formula, system, theory, remark, fraction of electrons undergoing interband reflection
"smooth, adsorbate-free (111)-oriented BCC Mo surface", primitive surface unit cell, r2SCAN, not checked against measurements, 0.46
"flat, adsorbate-free fcc Cu(511) surface", primitive surface unit cell, r2SCAN, not checked against measurements, 0.00
"atomically smooth, adsorbate-free Al-terminated IrAl(111) with the CsCl structure", primitive surface unit cell, r2SCAN, not checked against measurements, 0.00
fcc Rh(100) capped with an ordered single layer of O at one atom per primitive surface unit cell, primitive surface unit cell, r2SCAN, not checked against measurements; the layer's order was imposed; the layer has no moiré or disorder to scatter from, 0.23
"fluorite AuAl2(110) with a flat, clean surface", primitive surface unit cell, r2SCAN, not checked against measurements; the bare face reconstructs in a wider cell, 0.12
"CsCl-type OsSi(110) with a flat, clean surface", primitive surface cell, r2SCAN, not checked against measurements, 0.31
"Y-terminated D019 Al3Y(10-10) with a flat, clean surface", "cut with its top layer 0.24 Å above the next (Al) layer, primitive surface cell", r2SCAN, not checked against measurements, 0.05
"Al-terminated L12 Al3Sc(110) with a flat, clean surface", primitive surface cell, r2SCAN, not checked against measurements, 0.12
"Al-terminated C15 Al2Ca(100) with a flat, clean surface", primitive surface cell, r2SCAN, not checked against measurements, 0.36
"ideal flat Cu-terminated CuAl(100) surface of the C2/m phase, free of adsorbates", "cut with its top layer 0.14 Å above the next (Al) layer, primitive surface cell, cell with β = 125°", r2SCAN, not checked against measurements, 0.27
"hcp Ru(0001) with a flat, clean surface", primitive surface unit cell, r2SCAN, not checked against measurements, 0.12
"atomically smooth, adsorbate-free Si-terminated PtSi(100) with the MnP structure", "as-cut d_12 = 0.81 Å, second layer (Si), 1x1 surface unit cell", r2SCAN, not checked against measurements, 0.16